compound  symmetry  system  functional  hole mass by G0W0, in the lightest direction [mₑ]  hole mass by G0W0, in the heaviest direction [mₑ]  density-of-states mass of the holes by G0W0 [mₑ]  assured density-of-states mass of the holes by G0W0 [mₑ]  complexity factor of the holes by G0W0  assured complexity factor of the holes by G0W0
ZrSeS2  P21/m  start: r²SCAN, carriers: holes  G0W0@r²SCAN  0.20  7.16  1.02  1.02  2.9  2.9